BaLaZn2Si2 (space group P-3m1) | WC | mean density of states in a window of roughly ±0.2 eV centred on E_F 0.619 states/eV per atom
trigonal ZnCd2Hg3Te6 (space group P3m1) | PET-MAD-S 1.6+D3(BJ) (machine-learned potential) | bulk elastic modulus 42 GPa
tetragonal Na2InGaTe4 (space group I-4) | r2SCAN meta-GGA | mass density 4.256 g/cc | ⟨d_NN⟩ 2.769 Å | lattice parameter a 7.183 Å | length of lattice vector c 11.21 Å | average distance from the Te site to its 4 nearest neighbors 2.912 Å
2H-niobium diselenide | r²SCAN+D3(BJ) (remark: without LO-TO splitting) | maximum zone-center phonon frequency (no LO-TO splitting) 301 cm⁻¹
rhombohedral Hf2Mn3Ga (space group R-3m), (0001) plane strained biaxially by +0.5% | r2SCAN meta-GGA | volume per atom 14.4 A^3/atom
WPdPt (space group Cmcm), +3.6% biaxial strain in the (100) plane, other dimensions held | DFT (PBEsol) | lowest optical phonon frequency at Γ (imaginary shown as negative) 70.17 cm⁻¹
C2Si3 (space group Cm) | PET-OMat-S (machine-learned potential) | volume per atom 11.9 A^3/atom
trigonal Co2In3 (space group P-3m1) | r2SCAN meta-GGA | lowest optical phonon frequency at Γ (imaginary shown as negative) 93.54 cm⁻¹
cubic TaMoCo4 (space group F-43m) | DFT (PBEsol) | intraband plasma frequency ω_p (isotropic average) 3.232 eV | ρ_0λ averaged over transport directions 9.134 10⁻¹⁶ Ω m² | ν_H 0.308 | polycrystalline longitudinal sound velocity 6.182 km s⁻¹ | transverse sound velocity v_t of the polycrystalline aggregate 3.258 km s⁻¹ | Debye temperature derived from elastic moduli 475.0 K
monoclinic IBr3Cl4 (space group Pm) | r²SCAN+D3(BJ) | theoretical E_g 1.99 eV
tetragonal SrFI (space group P4/nmm) | r²SCAN0 | theoretical E_g 6.59 eV
RhCu2Al4 (space group Cmmm) | PET-OMAD-S (machine-learned potential) | bulk elastic modulus 126 GPa